Calculated properties

B2 MgTl in Pm-3m, Sn substituting for Tl, 25% Sn
functional: GGA-PBEsol
D(E) averaged from about 0.4 eV below to about 0.4 eV above E_F: 0.418 states/eV per atom

Tc2Al in I4/mmm, neutral H interstitial, 27-atom cell
functional: GGA-PBEsol
D(E) averaged from about 0.4 eV below to about 0.4 eV above E_F: 0.456 states/eV per atom

InAlPSb in R3m, tin substitutional on antimony, 1 out of 7
functional: GGA-PBEsol
D(E) averaged from about 0.4 eV below to about 0.4 eV above E_F: 0.159 states/eV per atom

LaMn2Ir2As12 in C2/m
functional: GGA-PBEsol
D(E) averaged from about 0.4 eV below to about 0.4 eV above E_F: 0.277 states/eV per atom
DOS spin polarization near E_F: -67.82 %
maximum local spin moment: 0.663 μB

Nb3CN2 in P-6m2, neutral vacant nitrogen site, 24-atom supercell
functional: r²SCAN
D(E) averaged from about 0.4 eV below to about 0.4 eV above E_F: 0.334 states/eV per atom

TiMo3Al3 in R3, vanadium substitutional on titanium, 1 out of 5
functional: DFT-LDA
D(E) averaged from about 0.4 eV below to about 0.4 eV above E_F: 0.774 states/eV per atom

ThSc3As4 in Pm-3m, strontium substitutional on thorium, 1 out of 4
functional: rev-vdW-DF2
D(E) averaged from about 0.4 eV below to about 0.4 eV above E_F: 0.226 states/eV per atom

HfNb3C2N2 in P-6m2, O substituting for N, 1 in 8
functional: r²SCAN
D(E) averaged from about 0.4 eV below to about 0.4 eV above E_F: 0.345 states/eV per atom